First-principles data

* beta-gallium sesquioxide, S–Ga complex (S_O–Ga_i), charge +3, on the Ga site with 4 O at 1.84 to 1.87 Å and the O site with 3 Ga at 1.84 to 1.94 Å, atom: Ga with 4 O at 1.75 to 1.90 Å and 1 Ga at 2.60 Å, part of the defect: HSE06 ΔSCF on r2SCAN geometries (remark: such values missed their lab check, which had only other elements) Ga 2p core-level binding energy shift relative to the average over Ga sites in the perfect crystal 1.75 eV